DFT results

With r2SCAN, we obtain for wurtzite Al0.75Sc0.25N with B on 8.33% of the cation sites ((0001) film at 0% biaxial strain, one quasi-random Al32Sc12B4N48 cell, uniform polarization reversal through the layered hexagonal structure) a ferroelectric polarization Ps along c, half of the total reversal 2P_s of 122.4 μC cm⁻².